DFT results

La$_{2}$Si$_{2}$O$_{7}$ (amorphous), one He atom, at one cell's bottleneck, in a ring of 2 La, 2 Si and 4 O atoms, centred 1.91 Å from the nearest atom of the undisturbed glass, closest contact He to O 2.24 Å by r2SCAN on r2SCAN+rVV10 geometries (remark: not checked against measurements; a learned potential made the glass) → activation energy of permeability (peak of the lowest-barrier path across the glass, gas-phase reference) 1.03 eV, migration barrier from the lowest-energy site to the highest saddle point on the most favorable path through the glass 0.92 eV